## wurtzite AlN with As on 4.17% of the anion sites, stress-free, Al48N46As2 cell
r2SCAN meta-GGA results
static dielectric constant in the c-plane, strain-clamped: 8.21
clamped static relative permittivity along the c axis: 9.95

## w-AlN:In with In at 33.3% of cation sites, cell and ions relaxed to zero stress, single Al32In16N48 SQS cell
HSE06 hybrid DFT results
static dielectric constant in the c-plane, strain-clamped: 8.90
clamped static relative permittivity along the c axis: 10.23